{"formula": "In-Ga-Zn oxide (amorphous, 2:1:2 metal atomic ratio)", "case": "O atom (bonded to 3 In and 1 Zn; 3.19 Å from the defect) at interstitial H (charge -1; as a hydroxyl; nearest metals Zn at 2.5 Å, In at 2.7 Å, In at 2.8 Å, In at 3.0 Å and Zn at 3.1 Å)", "xc": "LAK on r2SCAN geometries", "remark": "such values missed their lab check; a learned potential made the glass; metals trap two of the electrons, and in HSE06 such forms are almost never as stable as charge +1; includes a lasting rearrangement of the glass; the sign means little, as η is near 1", "quadrupole coupling C_Q of ¹⁷O [MHz]": -3.54}
{"formula": "gas-phase reaction Hf(MeCp)2(CH3)2 + HOSiH2OSiH2OH → Hf(OSiH2OSiH2OH)(MeCp)2(CH3) + CH4", "case": "path: direct proton transfer from the second OH; second reactant: a molecular model of a pair of neighbouring silanols; surface modeled: silica", "xc": "ωB97X-D3(BJ)", "transition-state entropy at 298 K and 1 bar (relative to the separated reactants, singlet path, step 1 of 2) [J/(mol K)]": -232.8, "zero-point contribution to the transition-state enthalpy (relative to the separated reactants, singlet path, step 1 of 2) [kJ/mol]": 6.0}
{"formula": "TiSi2", "sg": "Fddd", "case": "free-standing 1.24 nm thick (010) film, with a the shortest axis and c the longest, 18 atomic layers, both faces Si-terminated and cut 0.72 Å above the next Ti layer, with 4.9 F atoms/nm² adsorbed in an ordered layer on the top face, 300 K, current along [10-1]", "xc": "RPBE on rescaled r2SCAN geometries", "remark": "not checked against measurements", "ballistic conductance per width [G₀/nm]": 5.69, "ballistic conductance per cross-sectional area [×10¹⁵ S/m²]": 0.353, "ratio to the bulk's ballistic conductance per area": 0.614, "ratio to the bulk's conductivity (at the same constant relaxation time)": 0.377, "ratio to the clean film's ballistic conductance (along the same crystal direction)": 0.774}
{"formula": "Mo(110), with half a layer of O in threefold hollows (2×1)", "case": "Cl atom (in Cl4W; bonded to W, and to Mo of the surface) of reacted WCl5 (split into Cl4W (on Mo and O) and Cl (on Mo)), coverage 0.89 per nm²", "xc": "RPBE ΔSCF on r2SCAN+rVV10 geometries", "remark": "not checked against measurements; other products may be lower", "core-level Cl 2p3/2 binding-energy shift (relative to Cl bonded to H in gaseous HCl, after adding the adsorbate-free surface's work function) [eV]": -3.59}
{"formula": "O interstitial near the amorphous HfO2/amorphous InGaZn4O7 interface", "case": "1.0 Å from interface 2 in a-InGaZn4O7, bonded to 2 O for q = +2 and to 2 Hf + 1 Zn for q = -2", "xc": "r2SCAN meta-GGA", "remark": "one site in one model; includes a wider rearrangement of the stack; the defect moves or rebonds away from this site; not converged with the cell's size; its depth differs with its charge; the same calculation in HSE06 missed its lab check", "effective correlation energy U (charge -1) [eV]": -0.52}
{"formula": "antipolar Pbca ZrO2 co-doped with 6.25% La on the cation sublattice and 3.12% Cl on the anion sublattice", "case": "σ = 0, single SQS configuration, Zr30La2O62Cl2", "xc": "r2SCAN meta-GGA", "remark": "not checked against measurements", "energy relative to the polar Pca21 phase [meV per formula unit]": -10.7}
{"formula": "zinc-blende GaAs", "case": "interstitial Pt atom, charge +1, spin 1/2, about C1 symmetry, nucleus: As with 1 Pt at 2.36 Å and 3 Ga at 2.44 to 2.75 Å, with the most spin", "xc": "r2SCAN on HSE06 geometries", "remark": "the isotropic part lacks core polarization; in a test radical the isotropic part was over 25% off the all-electron value", "isotropic ⁷⁵As hyperfine coupling a [MHz]": 64.9, "axial ⁷⁵As hyperfine coupling b (A∥ = a + 2b) [MHz]": 133}
{"formula": "combined attack of HF and H3O⁺ on a GeH(OH)2-SiH3 cluster representing SiGe with Ge–Si bond rupture in aqueous medium", "case": "microsolvated by 3 additional H2O, c(preassociated etchant) = 1 mol/L, associative path", "xc": "ωB97M-V/SMD//B3LYP-D4", "remark": "this method missed its lab check", "Gibbs energy of the reactant complex relative to the separated reactants (25 °C) [kJ/mol]": 9.4, "Gibbs energy of the first transition state relative to the separated reactants (Ge-F forms and 2 H transfers, 25 °C) [kJ/mol]": 29.8, "Gibbs energy of the intermediate relative to the separated reactants (adduct, 25 °C) [kJ/mol]": -1.0, "Gibbs energy of the second transition state relative to the separated reactants (Ge-Si breaks and 4 H transfers, 25 °C) [kJ/mol]": 175.1, "Gibbs energy of the product complex relative to the separated reactants (25 °C) [kJ/mol]": -17.8}